Calculated properties

PrCo6B3 (R32) by DFT (PBE) -> formation energy per atom -0.12 eV atom⁻¹
MnFePd2 (I4/mmm) by DFT (r2SCAN) -> formation energy per atom -0.28 eV atom⁻¹
La3Al2Si2O5 (Cmmm) by DFT (PBE) -> formation energy per atom -2.37 eV atom⁻¹
trirubidium heptaphosphide (P4$_1$, no. 76) by hybrid DFT (HSE06) -> formation energy per atom -0.45 eV atom⁻¹